Computed values

formula, case, theory, remark, nuclear quadrupole coupling constant C_Q of ⁷¹Ga [MHz]
amorphous InGaZnO4 (cooled at 3 K/ps), "Ga atom (bonded to 4 O at 1.81 to 1.88 Å) (the lower in coupling of 2 such), defect-free, quenched sample 5", LAK on r²SCAN geometries, such values missed their lab check; a learned potential made the glass, -17.2